Calculated properties

Crystal	Space group	Case	Functional	Remark	Result
RuIr2Co2	-	(0001) film, about 10 Å thick (on the ordered crystal's own axes), with Rh for the outermost Ir	PBEsol+SOC	-	density of states within about 0.2 eV of the Fermi energy 1.514 states/eV per atom; highest spin moment of any atom 1.589 μB; highest atom-resolved orbital moment m_L in absolute value 0.085 μB
diyttrium carbide	P-3m1	-	hybrid DFT (HSE06)	-	density of states within about 0.2 eV of the Fermi energy 0.666 states/eV per atom; average band velocity magnitude at E_F 2.631 10⁵ m/s
Br4 Cs2 I2 Tc1(101) surface	I4/mmm	12.4 Å film	DFT (PBEsol)	-	density of states within about 0.2 eV of the Fermi energy 1.381 states/eV per atom
Ti6N2O	P-31m	(10-10) surface, 8.9 Å film	r2SCAN+D3(BJ)-ATM	-	density of states within about 0.2 eV of the Fermi energy 0.698 states/eV per atom
Ta1 W1(110) surface	Fd-3m	9.1 Å film	DFT (r2SCAN)	-	density of states within about 0.2 eV of the Fermi energy 0.804 states/eV per atom
Ni1 Rh1 Ru4(11-20) surface	P3m1	5.3 Å film	DFT (r2SCAN)	doubtful: the cells may be in different spin or electronic states, so their differences needn't come from the stated change	density of states within about 0.2 eV of the Fermi energy 1.189 states/eV per atom
Al2 Mg1 Pt4 Y1	-	(11-20)-oriented slab, about 9 Å thick (on the ordered crystal's own axes), with Cd for the outermost Mg	DFT (PBEsol)	-	density of states within about 0.2 eV of the Fermi energy 0.448 states/eV per atom
Mg3RhCu2	P4/mmm	(110) surface, 11.1 Å film	rev-vdW-DF2	doubtful	density of states within about 0.2 eV of the Fermi energy 0.483 states/eV per atom
Co1 Ti4(100) surface	I4/m	10.5 Å film	hybrid DFT (HSE06)	-	density of states within about 0.2 eV of the Fermi energy 0.671 states/eV per atom
Cu1 In1 Mg1 Ti1	-	(110)-oriented slab, about 11 Å thick, with Al for the outermost In	DFT (r2SCAN)	-	density of states within about 0.2 eV of the Fermi energy 0.488 states/eV per atom; spin polarization near E_F 8.34 %; highest spin moment of any atom 0.929 μB
PdAuSn	I4mm	(110) surface, 10.0 Å film	DFT (PBEsol)	-	density of states within about 0.2 eV of the Fermi energy 0.292 states/eV per atom
Al4 Ba1 Pt4	-	(101)-oriented slab, about 8 Å thick (on the ordered crystal's own axes), with Zn for the outermost Al	DFT (LDA)	doubtful	density of states within about 0.2 eV of the Fermi energy 0.501 states/eV per atom